Simulation summary

- Si substituting for Al at the metastable form of the coincidence interface of RuAl(110) with O-terminated α-quartz SiO2(0001), substituting on the most open Al site, one solute atom per 1.26 nm², matched at 10:6 surface cells, rotated by 0°, SiO2 strained by 1.1% and -1%: r2SCAN meta-GGA (remark: not checked against measurements; an idealized interface, with no sites tried inside the SiO2; the partner has distorted; the clean interface may be only metastable; may not be fully relaxed; the host has moments that may be an artifact; the interface was relaxed in a higher electronic state) segregation energy from a substitutional site in bulk RuAl (negative if bound) 0.19 eV
- In-Ga-Zn oxide (amorphous, 3:1:2 metal atomic ratio), In atom (with a share of the trapped electrons; neighbours O at 2.11, 2.22, 2.23 and 2.41 Å; nearest metal In at 2.84 Å; 5.45 Å from the defect) at interstitial H (charge -1; as a hydroxyl; nearest metals Ga at 2.4 Å, In at 2.6 Å, Zn at 2.7 Å, In at 2.7 Å and In at 2.9 Å): r2SCAN meta-GGA (remark: not checked against measurements; a learned potential made the glass; metals trap two of the electrons, and in HSE06 such forms are almost never as stable as charge +1; includes a lasting rearrangement of the glass; without the cell's charged background, about 0.2 eV higher per unit of positive charge; with the core hole its sign may differ) initial-state In 1s binding-energy shift (relative to its element's mean in the defect-free film) 0.44 eV, initial-state In 1s binding-energy shift (relative to the same atom without the defect) -0.02 eV